ωB97X-D3(BJ) run on gaseous B(NH2)(NHtBu)2⁺, doublet, cation of: aminobis(tert-butylamino)borane finished: Hirshfeld atomic charge of B = 0.23 e, Hirshfeld charge of the amido ligand = 0.00 e, least positive Hirshfeld charge on one tert-butylamido ligand = 0.32 e, most positive Hirshfeld charge on one tert-butylamido ligand = 0.46 e, spin population (Hirshfeld) of the boron atom = 0.00, Hirshfeld spin population on the NH2 ligand = -0.02